Calculated properties

Q: What does r2SCAN+rVV10 give for an orthorhombic (Pca2_1) Hf0.5Zr0.5O2(001) ferroelectric capacitor with W(110) electrodes at zero bias (N = 8 cation planes, ordered solid solution, bcc W coherently strained to the film, abrupt single-domain slab, P measured from cubic Fm-3m fluorite, one monolayer of Nb in place of the top electrode's first plane, polarized away from the top interface) (remark: the same calculation in HSE06 missed its lab check)?
A: The electron SBH at the interface on the tail side of the polarization vector is 1.16 eV, the electron injection barrier at the electrode to which the polarization points is 2.03 eV, the Φp (P pointing away from the interface) is 3.47 eV and the hole Schottky barrier height with polarization pointing toward the interface is 2.60 eV.

Task: estimate the TASK on r2SCAN+rVV10 geometries result for a shorted capacitor of wurtzite Al0.67Sc0.33N (0001) on Pt(111) and under W-ended WN(0001) (8 cation planes thick, ordered alloy with zigzag chains of the rarer cation, fcc Pt and NiAs-type WN strained to fit the film, abrupt single-domain model, polarized toward the top interface) (remark: the same calculation in HSE06 missed its lab check).
Answer: electron SBH at the interface on the tail side of the polarization vector 2.29 eV, electron injection barrier at the electrode to which the polarization points 1.90 eV, Φp (P pointing away from the interface) 1.58 eV and hole Schottky barrier height with polarization pointing toward the interface 1.98 eV

Q: What does r2SCAN+rVV10 give for a shorted capacitor of polar (Pca21) Hf0.5Zr0.5O2 (001) on Ti-ended TiN(111) and under Al(111) (8 cation planes thick, ordered alloy, rock-salt TiN and fcc Al strained to fit the film, abrupt single-domain model, polarization counted from cubic fluorite, polarized toward the top interface) (remark: the same calculation in HSE06 missed its lab check; the top electrode is strained by up to 6.9%; an electrode reconstructed)?
A: The electron SBH at the interface on the tail side of the polarization vector is 1.04 eV, the electron injection barrier at the electrode to which the polarization points is 1.74 eV, the Φp (P pointing away from the interface) is 3.58 eV and the hole Schottky barrier height with polarization pointing toward the interface is 2.88 eV.

Q: What does PBEsol with a finer k-mesh on r2SCAN+rVV10 geometries give for a shorted capacitor of tetragonal (P4mm) PbTiO3 (001) between O-ended IrO2(110) electrodes (11 cation planes thick, ending in TiO2, rutile IrO2 strained to fit the film, abrupt single-domain model) (remark: the same calculation in HSE06 missed its lab check; an electrode reconstructed; a band edge is near the Fermi level in r2SCAN+rVV10, so carriers may spill into the film)?
A: The electron SBH at the interface on the tail side of the polarization vector is 1.42 eV, the electron injection barrier at the electrode to which the polarization points is 0.97 eV, the Φp (P pointing away from the interface) is 0.23 eV and the hole Schottky barrier height with polarization pointing toward the interface is 0.68 eV.